r2SCAN meta-GGA gives Ni7Ti6 (space group I4/mmm) (wavelength: 633, thickness: 10) a ⟨σ_abs⟩/V over the 400–700 nm band for a small sphere in H₂O of 10.0 μm² per μm³, a ⟨σ_abs⟩/V over the 700–1350 nm band for a small sphere in H₂O of 7.9 μm² per μm³ and an imaginary part of the interband dielectric function averaged over 800–2500 nm of 41.2.
r2SCAN meta-GGA gives AlMn6Si (space group C2/m) (wavelength: 633, thickness: 10) a ⟨σ_abs⟩/V over the 400–700 nm band for a small sphere in H₂O of 13.6 μm² per μm³, a ⟨σ_abs⟩/V over the 700–1350 nm band for a small sphere in H₂O of 4.2 μm² per μm³ and an imaginary part of the interband dielectric function averaged over 800–2500 nm of 39.8.
DFT (PBEsol) predicts that Au3Pd2Ba3 (space group Cmcm) (wavelength: 633, thickness: 10) has a ⟨σ_abs⟩/V over the 400–700 nm band for a small sphere in H₂O of 21.2 μm² per μm³, a ⟨σ_abs⟩/V over the 700–1350 nm band for a small sphere in H₂O of 8.7 μm² per μm³ and an imaginary part of the interband dielectric function averaged over 800–2500 nm of 23.7.
DFT (PBEsol) gives trititanium aluminide (space group P63/mmc) (wavelength: 633, thickness: 10) a ⟨σ_abs⟩/V over the 400–700 nm band for a small sphere in H₂O of 11.8 μm² per μm³, a ⟨σ_abs⟩/V over the 700–1350 nm band for a small sphere in H₂O of 4.6 μm² per μm³ and an imaginary part of the interband dielectric function averaged over 800–2500 nm of 50.0.
r²SCAN+rVV10 predicts that InGaBi2 (space group I-42d) has a ⟨σ_abs⟩/V over the 400–700 nm band for a small sphere in H₂O of 10.8 μm² per μm³.
r2SCAN meta-GGA predicts that PdRh3La6 (space group R3) (wavelength: 633, thickness: 10) has a ⟨σ_abs⟩/V over the 400–700 nm band for a small sphere in H₂O of 15.2 μm² per μm³, a ⟨σ_abs⟩/V over the 700–1350 nm band for a small sphere in H₂O of 5.0 μm² per μm³ and an imaginary part of the interband dielectric function averaged over 800–2500 nm of 43.2.
r2SCAN meta-GGA predicts that BiPr2N (space group P4/nmm) has a ⟨σ_abs⟩/V over the 400–700 nm band for a small sphere in H₂O of 10.6 μm² per μm³.
r2SCAN meta-GGA predicts that Fe13Ge2 (space group C2/m) (wavelength: 633, thickness: 10) has a ⟨σ_abs⟩/V over the 400–700 nm band for a small sphere in H₂O of 16.4 μm² per μm³, a ⟨σ_abs⟩/V over the 700–1350 nm band for a small sphere in H₂O of 5.2 μm² per μm³ and an imaginary part of the interband dielectric function averaged over 800–2500 nm of 40.7.
r2SCAN meta-GGA gives Ni2CaGe2 (space group I4/mmm) a ⟨σ_abs⟩/V over the 400–700 nm band for a small sphere in H₂O of 22.1 μm² per μm³.
r2SCAN meta-GGA predicts that Sc6Se5S (space group C2/m) has a ⟨σ_abs⟩/V over the 400–700 nm band for a small sphere in H₂O of 30.4 μm² per μm³.
DFT (PBEsol) gives ErCoC (space group P42/mmc) (wavelength: 633, thickness: 10) a ⟨σ_abs⟩/V over the 400–700 nm band for a small sphere in H₂O of 17.7 μm² per μm³, a ⟨σ_abs⟩/V over the 700–1350 nm band for a small sphere in H₂O of 6.9 μm² per μm³ and an imaginary part of the interband dielectric function averaged over 800–2500 nm of 19.0.